Computed values

CeVO4Cl in C2/m, monoclinic by r2SCAN => conduction-band density-of-states effective mass 16 m_e, effective density of states in the conduction band at 300 K 1.6e+21 cm⁻³, CB1–CB2 separation 0.00 eV, mh* 2.0 m_e, m*_DOS,h 8.6 m_e, VB effective density of states at 300 K 6.3e+20 cm⁻³
HBO2 in P2_1/c, monoclinic by r2SCAN+rVV10 => conduction-band density-of-states effective mass 0.57 m_e, effective density of states in the conduction band at 300 K 1.1e+19 cm⁻³, CB1–CB2 separation 0.50 eV, mh* 14 m_e, m*_DOS,h 18 m_e, VB effective density of states at 300 K 1.8e+21 cm⁻³
Ca2AcUS6 in R3 by r2SCAN+rVV10 => conduction-band density-of-states effective mass 17 m_e, effective density of states in the conduction band at 300 K 1.7e+21 cm⁻³, gap to the next-higher conduction band in the same spin channel 0.02 eV, m*_DOS,h 25 m_e, VB effective density of states at 300 K 3.1e+21 cm⁻³, separation of the two highest valence bands in the VBM spin channel 0.50 eV
Cs2LiGdAt6 in Fm-3m, cubic by r2SCAN+rVV10 => conduction-band density-of-states effective mass 27 m_e, effective density of states in the conduction band at 300 K 3.5e+21 cm⁻³, gap to the next-higher conduction band in the same spin channel 0.04 eV, mh* 1.0 m_e, m*_DOS,h 4.0 m_e, VB effective density of states at 300 K 2e+20 cm⁻³